Simulation summary

ωB97M-V/SMD//B3LYP-D4 with 12 explicit outer waters predicts that C2H3N3 binding to [Ru(H2O)6]²⁺ in water (giving [Ru(C2H3N3)(H2O)5]²⁺ + H2O) (ligand, in any protonation state: 1,2,4-triazole) (remark: this method missed its lab check; the method's mean absolute error on like measurements is 1.8 log units; a structure keeps a stray imaginary mode) has a log10 K_assoc at T = 25 °C of 7.6 and a ΔG°_rxn(25 °C) of -43.4 kJ/mol.
PBE0-D3(BJ)/SMD//B3LYP-D4 with 12 explicit outer waters gives the binding of F⁻ to [CoF3(H2O)3] in water to give [CoF4(H2O)2]⁻ and H2O (remark: the same calculation in ωB97M-V/SMD missed its lab check; the method's mean absolute error on like measurements is 2.2 log units) a log10 K_assoc at T = 25 °C of -2.5.
ωB97M-V/C-PCM//B3LYP-D4 with no outer waters gives the aqueous equilibrium [VF4(H2O)2]⁻ + F⁻ ⇌ [VF5(H2O)]²⁻ + H2O (remark: the same calculation in ωB97M-V/SMD missed its lab check) a log10 K_assoc at T = 25 °C of 8.2.
LC-ωPBE-D3(BJ)/SMD//B3LYP-D4 with no outer waters predicts that the aqueous-phase displacement of H2O from the [ScF(H2O)5]²⁺ ion by F⁻ to form [ScF2(H2O)4]⁺ (remark: the same calculation in ωB97M-V/SMD missed its lab check; the method's mean absolute error on like measurements is 8.8 log units) has a log10 K_assoc at T = 25 °C of 20.8.
ωB97M-V/C-PCM//B3LYP-D4 with no outer waters gives the conversion of [Hg(H2O)6]²⁺ to [Hg(C2H7NO)(H2O)3]²⁺ in water with uptake of one C2H7NO and loss of 3 H2O (ligand, in any protonation state: ethanolamine) (remark: the same calculation in ωB97M-V/SMD missed its lab check) a log10 K_assoc at T = 25 °C of 10.2.
ωB97M-V/SMD//B3LYP-D4 with 12 explicit outer waters predicts that NH3 binding to [Mg(H2O)6]²⁺ in water (giving [Mg(NH3)(H2O)5]²⁺ + H2O) (remark: this method missed its lab check; the method's mean absolute error on like measurements is 1.8 log units) has a log10 K_assoc at T = 25 °C of 2.1 and a ΔG°_rxn(25 °C) of -12.0 kJ/mol.
r2SCAN-D4/SMD//B3LYP-D4 with 12 explicit outer waters predicts that the aqueous equilibrium [Cu(H2O)6]²⁺ + C4H4O6²⁻ ⇌ [Cu(C4H4O6)(H2O)3] + 3 H2O (ligand, in any protonation state: L-tartrate) (remark: the same calculation in ωB97M-V/SMD missed its lab check; the method's mean absolute error on like measurements is 1.9 log units) has a log10 K_assoc at T = 25 °C of 11.5.
LC-ωPBE-D3(BJ)/SMD//B3LYP-D4 with no outer waters predicts that [Fe(H2O)6]^3+ + H2NSO3^- <=> [Fe(H2NSO3)(H2O)5]^2+ + H2O (aqueous) (ligand, in any protonation state: sulfamate) (remark: the same calculation in ωB97M-V/SMD missed its lab check; the method's mean absolute error on like measurements is 8.8 log units) has a log10 K_assoc at T = 25 °C of 5.6.
r2SCAN-D4/SMD//B3LYP-D4 with no outer waters predicts that the aqueous equilibrium [In(H2O)6]³⁺ + SO3²⁻ ⇌ [In(SO3)(H2O)5]⁺ + H2O (ligand, in any protonation state: sulfite) (remark: the same calculation in ωB97M-V/SMD missed its lab check; the method's mean absolute error on like measurements is 8.8 log units) has a log10 K_assoc at T = 25 °C of 25.9.
ωB97M-V/SMD//B3LYP-D4 with 12 explicit outer waters predicts that the reaction [AgCl(H2O)3] + Cl⁻ ⇌ [AgCl2]⁻ + 3 H2O in aqueous solution (remark: this method missed its lab check; the method's mean absolute error on like measurements is 1.8 log units) has a log10 K_assoc at T = 25 °C of 1.9 and a ΔG°_rxn(25 °C) of -11.0 kJ/mol.
ωB97M-V/C-PCM//B3LYP-D4 with no outer waters predicts that the binding of F⁻ to [YF3(H2O)4] in water to give [YF4(H2O)3]⁻ and H2O (remark: the same calculation in ωB97M-V/SMD missed its lab check) has a log10 K_assoc at T = 25 °C of 12.4.
r2SCAN-D4/SMD//B3LYP-D4 with 12 explicit outer waters predicts that the reaction [Cu(H2O)6]²⁺ + CO3²⁻ ⇌ [Cu(CO3)(H2O)4] + 2 H2O in aqueous solution (ligand, in any protonation state: carbonate) (remark: the same calculation in ωB97M-V/SMD missed its lab check; the method's mean absolute error on like measurements is 1.9 log units) has a log10 K_assoc at T = 25 °C of 13.0.
PBE0-D3(BJ)/SMD//B3LYP-D4 with no outer waters gives the formation of [Cu(NCS)(H2O)5]⁺ from [Cu(H2O)6]²⁺ and NCS⁻ with release of H2O in aqueous solution (ligand, in any protonation state: thiocyanate) (remark: the same calculation in ωB97M-V/SMD missed its lab check; the method's mean absolute error on like measurements is 8.8 log units) a log10 K_assoc at T = 25 °C of 9.0.
r2SCAN-D4/SMD//B3LYP-D4 with no outer waters predicts that the binding of C4H2O4²⁻ to [Co(H2O)6]²⁺ yielding [Co(C4H2O4)(H2O)5] + H2O in aqueous solution (ligand, in any protonation state: maleate) (remark: the same calculation in ωB97M-V/SMD missed its lab check; the method's mean absolute error on like measurements is 8.8 log units) has a log10 K_assoc at T = 25 °C of 12.6.
r2SCAN-D4/SMD//B3LYP-D4 with 12 explicit outer waters gives I⁻ binding to [Cu(H2O)4]⁺ in water (giving [CuI(H2O)3] + H2O) (remark: the same calculation in ωB97M-V/SMD missed its lab check; the method's mean absolute error on like measurements is 1.9 log units) a log10 K_assoc at T = 25 °C of 5.9.
PBE0-D3(BJ)/SMD//B3LYP-D4 with 12 explicit outer waters gives the reaction [Ga(H2O)6]³⁺ + Cl⁻ ⇌ [GaCl(H2O)5]²⁺ + H2O in aqueous solution (remark: the same calculation in ωB97M-V/SMD missed its lab check; the method's mean absolute error on like measurements is 2.2 log units) a log10 K_assoc at T = 25 °C of -3.3.